V3RuCN (space group C2) by r2SCAN (remark: doubtful: the average over energy may be far from the value at the Fermi level itself, and can even change the other way) → average DOS within approximately ±0.4 eV of the Fermi level 0.629 states/eV per atom